compound & system & theory & In–Cl distance (bond broken in the reaction) [Å] & In–Cl Mayer BO (bond cleaved in the reaction) & B–Br distance (bond broken in the reaction) [Å] & B–Br Mayer BO (bond cleaved in the reaction) & In–Br distance (bond formed in the reaction) [Å] & Mayer bond order of the In–Br bond formed in the reaction \\
\hline
intermediate in the gas-phase exchange of ligands between InCl$_{3}$ and BBr$_{3}$ to give InBrCl$_{2}$ and BBr$_{2}$Cl & singlet, with both the old and the new bonds & ωB97X-D3(BJ) & 2.51 & 0.48 & 2.15 & 0.82 & 2.57 & 0.58 \\